{"compound": "Ba₄Si₂Se₃S₅", "space_group": "P1", "method": "AM05", "remark": "doubtful: it includes the strain energy of another functional's geometry", "heat of formation [eV atom⁻¹]": -1.54}
{"compound": "MgYNO", "space_group": "P4/mmm", "method": "HSE06 hybrid DFT", "heat of formation [eV atom⁻¹]": -2.21}
{"compound": "LaRhGa", "space_group": "Amm2", "method": "GGA-PBEsol", "heat of formation [eV atom⁻¹]": -0.73}
{"compound": "CaCu2Sn2", "space_group": "C2/m", "method": "SG4", "heat of formation [eV atom⁻¹]": -0.37}
{"compound": "YCO₃F", "space_group": "P6̄2m", "method": "r²SCAN+D3(BJ)-ATM", "heat of formation [eV atom⁻¹]": -2.92}
{"compound": "Ag₂AuCoO₄ (silver gold cobalt oxide)", "space_group": "Pm", "method": "DFT-LDA", "remark": "doubtful: it includes the strain energy of another functional's geometry", "heat of formation [eV atom⁻¹]": -0.41}
{"compound": "BeZnCd2SeTe3", "space_group": "Amm2", "method": "MS-B86bl", "heat of formation [eV atom⁻¹]": -0.44}
{"compound": "Ba₂Pd₂Si₃Ge₃", "space_group": "C2", "method": "BLYP", "heat of formation [eV atom⁻¹]": -0.43}